r2SCAN+U gives Fe4O5 (space group Cmcm) a shear modulus of 65 GPa and a Young's modulus of 176 GPa.

r2SCAN meta-GGA gives ScTiN2 (space group R-3m) a shear modulus of 192.9 GPa and a Young's modulus of 462 GPa.

r2SCAN meta-GGA predicts that monoclinic Al3Be2BO8 (space group P21/m) has a shear modulus of 161 GPa and a Young's modulus of 395 GPa.

r2SCAN meta-GGA gives orthorhombic CrCe2N3 (space group Immm) a shear modulus of 106 GPa and a Young's modulus of 266 GPa.

r2SCAN+rVV10 predicts that rhombohedral Cs7Pb7O12B (space group R3) has a shear modulus of 9 GPa and a Young's modulus of 23 GPa.

r2SCAN meta-GGA predicts that hexagonal ZnNi5 (space group P63/mcm) has a shear modulus of 84 GPa and a Young's modulus of 219 GPa.

r2SCAN+U gives tetragonal MnNi2F6 (space group P42/mnm) a shear modulus of 38 GPa and a Young's modulus of 102 GPa.

r2SCAN+U gives orthorhombic FeAgRbF6 (space group Cccm) a shear modulus of 28 GPa and a Young's modulus of 73 GPa.